Calculated properties

crystal	space group	case	functional	remark	result
CH3C(O)CHCCH2 adsorbed on Si-terminated PtSi(011) (axes b < a < c)	-	-	RPBE//rev-vdW-DF2	the same calculation in rev-vdW-DF2 missed its lab check	adsorption energy (negative if bound) -2.27 eV; formation energy (against CH4(g), H2O(g) and H2(g)) 5.49 eV
the reaction CH3C(C)CC(CH2)CH2* + O* → CH3C(C)CC(CH)CH2* + OH* on Ru(10-15)	-	-	optB88-vdW//rev-vdW-DF2	not checked against measurements	reaction energy (each species adsorbed separately) 0.35 eV
amorphous In-Ga-Zn oxide (In:Ga:Zn = 4:1:1)	-	O atom (bonded to 4 In at 2.08 to 2.50 Å), defect-free, quenched sample 2	r2SCAN with semicore states	such values missed their lab check; a learned potential made the glass	quadrupole coupling C_Q of ¹⁷O -2.53 MHz
the gas-phase dissociation CF3OCF=CF2⁺ → CF3OCCF2 + F⁺	-	parent molecule: perfluoro(methyl vinyl ether)	ωB97M-V//ωB97X-D3(BJ)	not checked against measurements	dissociation energy at 0 K 13.33 eV
β-Ga2O3	C2/m	vacancy-H pair (V_O–H_i), q = +1, 3-fold coordinated O site, host O–Ga bond lengths 1.84–1.94 Å	r2SCAN	the H fills the vacancy	Bader charge of Ga (one atom 1.7 Å from the defect's centre) 1.74 e; Bader charge of Ga (mean over 2 atoms 2.2 Å from the defect's centre) 1.94 e; Bader charge of O (one atom 2.6 Å from the defect's centre) -1.30 e; Bader charge of O (mean over 3 atoms 2.8 Å from the defect's centre) -1.30 e; Bader charge of O (mean over 3 atoms 2.9 Å from the defect's centre) -1.29 e; Bader charge of O (mean over 4 atoms 3.0 Å from the defect's centre) -1.29 e
gas-phase reaction SiH3I → SiHI + H2	-	-	ωB97M(2)//PBE0-D3(BJ)	not checked against measurements	reaction enthalpy at 298 K 189.2 kJ/mol
AlBr adsorbed on Mo(110)	-	-	r2SCAN+rVV10//rev-vdW-DF2	the same calculation in rev-vdW-DF2 missed its lab check; some starts fell apart, so it may be short-lived	adsorption energy (negative if bound) -3.22 eV; formation energy (against Al(s), HBr(g) and H2(g)) -2.47 eV
one Ti atom on defect-free freestanding single-layer 1H-NbS2	-	-	r2SCAN+rVV10 on rev-vdW-DF2 geometries	not checked against measurements; noisy, as this method makes the sheet falsely magnetic	barrier to pass through the sheet from where it lands 3.45 eV
isolated neutral V–Nb atom pair	-	μ < 0 if Nb is δ−, lowest-energy electronic solution found	scalar-relativistic r2SCAN	-	dipole moment (0.25 Å apart) 3.37 D; dipole moment (0.3 Å apart) 3.26 D; dipole moment (0.35 Å apart) 1.49 D; dipole moment (0.4 Å apart) 0.49 D; dipole moment (0.45 Å apart) -1.19 D; dipole moment (0.5 Å apart) -3.67 D
the reaction CH3NHC* → CH3NC* + H* on Cu(111)	-	-	harmonic transition-state theory on optB88-vdW//rev-vdW-DF2	the same calculation in rev-vdW-DF2 missed its lab check on barriers	log10 of the forward rate constant in s⁻¹ (200 °C) -0.6; log10 of the forward rate constant in s⁻¹ (300 °C) 1.8; log10 of the forward rate constant in s⁻¹ (400 °C) 3.5; log10 of the backward rate constant in s⁻¹ (300 °C, per site at unit coverages) -0.7
Si	Fd-3m	substitutional In on the Si site at the 90° Shockley partial dislocation, Burgers vector 1/6⟨112⟩, line along ⟨110⟩, glide plane (111), core structure: glide set, with the single-period reconstruction, one defect per 15.4 Å of line	HSE06 on r2SCAN geometries	the same calculation in r2SCAN missed its lab check	binding energy to the dislocation (positive if they attract, Fermi level 0.1 eV above the valence band) 0.84 eV; binding energy to the dislocation (positive if they attract, Fermi level 0.98 eV above the valence band) 0.74 eV
vacuum-separated ZrO2 (100) slab containing 8 cation planes and constructed from the tetragonal structure (space group P42/nmc)	-	top and bottom surfaces each with 5 H2O added per 37 Å², Miller indices of the 3.6 × 3.6 × 5.2 Å cell	r2SCAN+rVV10	not checked against measurements	surface stress along the cell's 5.20 Å edge (positive if tensile) -0.92 N/m; surface stress perpendicular to the cell's 5.20 Å edge (positive if tensile) -2.08 N/m; magnitude of the shear surface stress along the cell's 5.20 Å edge 0.29 N/m
bare monoclinic HfO2(-111)	-	ordered monolayer of the thiol C10H5F17S (R-SH → RS* + H*, R = 1H,1H,2H,2H-perfluorodecyl, H* on a surface anion), 3.44 molecules per nm², 3 per cell	rev-vdW-DF2	this kind of calculation missed its lab check; protons moved, so the layer isn't quite the equation's product	monolayer thickness (from the uncoated surface's top atom to the molecules', not counting H) 12.8 Å
Mo2N	I41/amd	free-standing [001] nanowire (d = 0.59 nm), 18 atoms per unit cell, composition Mo12N6, T = 300 K, transport along the wire axis	PBEsol + non-self-consistent spin-orbit coupling on rescaled r2SCAN geometries	not checked against measurements; gapped, so only thermal carriers conduct and the value is very unsure	ballistic conductance 0.196 G₀; ballistic conductance per cross-sectional area 0.0565 ×10¹⁵ S/m²; ratio to the bulk's ballistic conductance per area 0.0644; ratio to the bulk's conductivity (at the same constant relaxation time) 0.0302
ZnGaInO4	P2/m	Au incorporated on the Ga sublattice, ordered cation arrangement, net magnetization 0 μB (q = 0), 1 μB (q = -1)	HISS	-	mass-weighted displacement ΔQ between the charge states (0/-1) 4.63 amu^½ Å; largest displacement of an atom between the charge states (0/-1) 0.25 Å
the aqueous cleavage of the Zn-O bond of Zn(OH)(H2O)2-OZn(OH)(H2O)2 (a cluster model of an oxide of In, Ga, Zn or Sn, such as IGZO or ITO) by F⁻	-	3 further explicit waters, etchant at 1 mol/L, a path on which the metal first binds the new group	ωB97M-V/SMD//B3LYP-D4	this method missed its lab check; includes the metal's uptake of water; the metal may hold too few waters; forms with a further bridge, which can be much lower, were left out	Gibbs energy of the reactant complex relative to the separated reactants (25 °C) -1.5 kJ/mol; Gibbs energy of the first transition state relative to the separated reactants (Zn-F forms, 25 °C) 17.5 kJ/mol; Gibbs energy of the intermediate relative to the separated reactants (with the bond whole and a new group other than water on the metal, 25 °C) -3.5 kJ/mol; Gibbs energy of the second transition state relative to the separated reactants (Zn-O breaks, 25 °C) 27.3 kJ/mol; Gibbs energy of the product complex relative to the separated reactants (25 °C) 8.4 kJ/mol
an extra In atom in amorphous silicon oxycarbide with 9% C and no H	-	charge +1, Fermi level at mid-gap, mean over cells' lowest sites	r2SCAN+rVV10 on r2SCAN geometries	not checked against measurements; the glass is a bond-switching model	solution energy (against bulk In) 0.34 eV; solution energy (against a free In atom) -2.30 eV
SiMe3(NMe2) adsorbed on bare Ta(110)	-	coverage 0.81 per nm², intact	rev-vdW-DF2	the same calculation in r2SCAN+rVV10 missed its lab check	adsorption energy (negative if bound) -0.95 eV
ordered Hf0.5Zr0.5O2	Pc	O monovacancy, polar orthorhombic polymorph, (001) planes occupied alternately by hafnium and zirconium, net charge -1, electron spin 1/2, at the oxygen position averaging 2.19 Å from 2 Hf and 2 Zr, symmetry close to C1	r2SCAN on HSE06 geometries	-	net spin on all the Hf atoms 0.22 electrons; net spin on all the O atoms 0.28 electrons; net spin on all the Zr atoms 0.50 electrons
gaseous TeCl(SH)	-	name: chloro(sulfanyl)tellurium	ωB97M-V//ωB97X-D3(BJ)	-	Te 5p share of the orbital emptied by vertical ionization 81 %; Cl 3p share of the orbital emptied by vertical ionization 13 %; root-mean-square radius of the orbital emptied by vertical ionization 1.8 Å
amorphous In-Ga-O with In:Ga = 1:2	-	O atom (neighbours Ga at 1.84 Å (which has 4 O), Ga at 1.85 Å (4 O), In at 2.20 Å (4 O); 3.03 Å from the defect) at an O vacancy (charge +1; the missing O was bonded to 1 In and 2 Ga; nearest metals Ga at 1.7 Å, In at 2.1 Å, Ga at 2.5 Å, In at 3.1 Å and Ga at 3.6 Å)	LAK on r2SCAN geometries	not checked against measurements; a learned potential made the glass; this form is never the stable one in HSE06	isotropic ¹⁷O hyperfine coupling -81.0 MHz; principal ¹⁷O hyperfine value (smallest in size) -68.0 MHz; principal ¹⁷O hyperfine value (middle in size) -68.0 MHz; principal ¹⁷O hyperfine value (largest in size) -106 MHz
wurtzite Al0.67Sc0.33N with Ga on 16.7% of the cation sites	-	(0001) film at -3% biaxial strain, one quasi-random Al24Sc16Ga8N48 cell, uniform polarization reversal through the layered hexagonal structure	r2SCAN+rVV10	this method missed its lab check; real films switch at far lower fields	intrinsic coercive field from the path's steepest slope (forward) 37.0 MV/cm; intrinsic coercive field from the path's steepest slope (backward) 37.6 MV/cm
isolated neutral C–Ge atom pair	-	ΔE = E_pair − ΣE_atom, lowest electronic state identified	scalar-relativistic ωB97M-V	not checked against measurements	interaction energy (0.9 Å apart) 47.15 eV; interaction energy (1 Å apart) 28.34 eV; interaction energy (1.1 Å apart) 16.11 eV; interaction energy (1.2 Å apart) 8.201 eV; interaction energy (1.3 Å apart) 3.235 eV; interaction energy (1.4 Å apart) 0.263 eV
W_2 on O-terminated TiN(111), O filling every site of the next N layer	-	best structure from the search, no reaction with the substrate	r2SCAN+rVV10	this method missed its lab check; rests on an intact structure that is metastable against reacting with the surface; an idealized termination	binding energy per atom against isolated adatoms (positive if bound) 0.19 eV; energy to detach one atom as an isolated adatom 0.38 eV; energy per atom relative to the bulk metal 4.29 eV; binding energy per atom against free atoms (positive if bound) 4.06 eV